When ordered Hf₀.₅Ti₀.₅N in P4/mmm, No. 123 is calculated with PBEsol (remark: without LO-TO splitting), the highest phonon wavenumber at q = 0 (without LO–TO splitting) is 579 cm^-1.
When W₂AlN₃ in Immm, No. 71 (16 GPa) is calculated with PBE, the mean density of states in a window of roughly ±0.2 eV centred on EF is 0.245 states/eV per atom.
When Ca₂TaSnO₆ in P4/mmm, No. 123 (10 GPa) is calculated with PET-OMat-S (machine-learned potential), the volume is 12.7 Å³ per atom.
When Zr₃CN in R3̄, No. 148 (under uniaxial strain of -1.6% in the [0001] direction) is calculated with r²SCAN, the volume is 14.8 Å³ per atom.
We ran MACE-MPA-0 (machine-learned potential) on ordered InGa₀.₅Al₀.₅S₃ in Cm, No. 8 and found that its min. optical phonon freq. at Γ (imag. as negative) is 48.08 cm^-1.
We ran PBEsol on Ga3AlSb2As2 in P3m1 and found that its volume is 25.8 Å³ per atom.
When Ba₂SnTiO₆ in Fm3̄m, No. 225 is calculated with SevenNet-0 (machine-learned potential), the total energy with respect to the Amm2 structure is 1.47 meV per atom.
When rutile PtO₂ is calculated with r²SCAN, the mean density of states in a window of roughly ±0.2 eV centred on EF is 0.337 states/eV per atom.